Calculated properties

AlN (wurtzite), Ca content 25% and Ge content 25% of cation sites, stress-free, one quasi-random Al24Ca12Ge12N48 cell, single domain | r²SCAN+rVV10 (remark: not checked against measurements) | e33 1.36 C/m2 | e31 -0.53 C/m2 | e15 -0.30 C/m2 | effective piezoelectric stress coefficient e31,f of a clamped film -1.09 C/m2
GaN (wurtzite), Mg content 16.7% and Si content 16.7% of cation sites, stress-free, one quasi-random Ga32Mg8Si8N48 cell, single domain | r²SCAN (remark: not checked against measurements) | e33 0.85 C/m2 | e31 -0.42 C/m2 | e15 -0.28 C/m2 | effective piezoelectric stress coefficient e31,f of a clamped film -0.65 C/m2
AlN (wurtzite), Ca content 8.33% and Si content 8.33% of cation sites, (0001) film at -2% biaxial strain, one quasi-random Al40Ca4Si4N48 cell, single domain | GGA-PBEsol (remark: not checked against measurements) | e33 1.20 C/m2 | e31 -0.65 C/m2 | e15 -0.55 C/m2 | effective piezoelectric stress coefficient e31,f of a clamped film -1.03 C/m2
polar orthorhombic Hf₀.₅Zr₀.₅O₂ (space group 29) with cation-site Sr at 6.25% and compensating O vacancies on 3.12% of the O sublattice, (111) film at 0% biaxial strain, one quasi-random Hf15Zr15Sr2O62 cell, single domain, axis 1 the long one and 3 along the polarization as counted from fluorite | r²SCAN (remark: not checked against measurements) | e33 -1.27 C/m2 | e31 -1.40 C/m2 | e32 -1.82 C/m2 | e15 -0.37 C/m2 | e24 0.52 C/m2
w-BeO:Zn with Zn at 50% of cation sites, stress-free, one quasi-random Be24Zn24O48 cell, single domain | GGA-PBEsol (remark: not checked against measurements) | e33 1.08 C/m2 | e31 -0.43 C/m2 | e15 -0.29 C/m2 | effective piezoelectric stress coefficient e31,f of a clamped film -0.84 C/m2
polar orthorhombic Hf₀.₅Zr₀.₅O₂ (space group 29) with cation-site Ca at 6.25% and compensating O vacancies on 3.12% of the O sublattice, (111) film at 0% biaxial strain, one quasi-random Hf15Zr15Ca2O62 cell, single domain, axis 1 the long one and 3 along the polarization as counted from fluorite | GGA-PBEsol (remark: not checked against measurements) | e33 -1.05 C/m2 | e31 -0.86 C/m2 | e32 -1.44 C/m2 | e15 -0.14 C/m2 | e24 0.64 C/m2
AlN (wurtzite), Zn content 25% and Sn content 25% of cation sites, stress-free, one quasi-random Al24Zn12Sn12N48 cell, single domain | GGA-PBEsol (remark: not checked against measurements; the gap is narrow, which makes responses unsure) | e33 1.34 C/m2 | e31 -0.59 C/m2 | e15 -0.40 C/m2 | effective piezoelectric stress coefficient e31,f of a clamped film -1.02 C/m2
wurtzite GaN with Sc on 16.7% of the cation sites, (0001) film at -3% biaxial strain, one quasi-random Ga40Sc8N48 cell, single domain | r²SCAN (remark: not checked against measurements) | e33 0.51 C/m2 | e31 -0.66 C/m2 | e15 -0.45 C/m2 | effective piezoelectric stress coefficient e31,f of a clamped film -0.82 C/m2
w-AlN:Sc with Sc at 16.7% of cation sites, stress-free, one quasi-random Al40Sc8N48 cell, single domain | r²SCAN | e33 1.92 C/m2 | e31 -0.66 C/m2 | e15 -0.27 C/m2 | effective piezoelectric stress coefficient e31,f of a clamped film -1.48 C/m2
polar orthorhombic (Pca21) HfO2 with Zr on 75% of the cation sites, stress-free, one quasi-random Zr24Hf8O64 cell, single domain, axis 1 the long one and 3 along the polarization as counted from fluorite | LDA (remark: not checked against measurements) | e33 -1.69 C/m2 | e31 -1.22 C/m2 | e32 -1.62 C/m2 | e15 -0.18 C/m2 | e24 0.76 C/m2
w-BeO:Zn with Zn at 4.17% of cation sites, stress-free, one quasi-random Be46Zn2O48 cell, single domain | r²SCAN+rVV10 (remark: not checked against measurements) | e33 0.34 C/m2 | e31 -0.21 C/m2 | e15 -0.08 C/m2 | effective piezoelectric stress coefficient e31,f of a clamped film -0.27 C/m2
AlN (wurtzite), Mg content 4.17% and Ge content 4.17% of cation sites, stress-free, one quasi-random Al44Mg2Ge2N48 cell, single domain | GGA-PBEsol (remark: not checked against measurements) | e33 1.55 C/m2 | e31 -0.63 C/m2 | e15 -0.35 C/m2 | effective piezoelectric stress coefficient e31,f of a clamped film -1.10 C/m2